surface reaction MoBr₄_ads → MoBr₃_ads + Br_ads on Mo(110) with 8.0 × 10¹⁴ cm⁻² of preadsorbed N, 1.12 nm² cell by harmonic transition-state theory on RPBE//rev-vdW-DF2 (remark: the saddle has no imaginary mode on a rigid slab; the layer rearranges into a higher form than its reference, and a lower one may exist) => log10 of the reaction probability per collision from the gas (300 °C, if the layer doesn't block it) -2.6
the reaction Ru(PhEt)(chd)* → Ru(cyclo[CH2CHCHCHCHCH])(PhEt)* + H* on Ru(0001) precovered with 3.8 NH per nm², 1.59 nm² cell, PhEt: ethylbenzene, chd: 1,3-cyclohexadiene by harmonic transition-state theory on r²SCAN+rVV10//rev-vdW-DF2 (remark: the same calculation in rev-vdW-DF2 missed its lab check on clean surfaces' barriers; any barrier to entering the layer is left out; may be too fast, as any rise to the separated fragments isn't counted) => log10 of the reaction probability per collision from the gas (300 °C, if the layer doesn't block it) -0.1
CH₃CHCH₂* → CH₂CHCH₂* + H* on Rh(111) already carrying 4.0 × 10¹⁴ CH₃C/cm², 1.01 nm² cell by harmonic transition-state theory on rev-vdW-DF2 (remark: this method missed its lab check on clean surfaces' barriers; any barrier to entering the layer is left out) => log10 of the reaction probability per collision from the gas (300 °C, if the layer doesn't block it) 0.0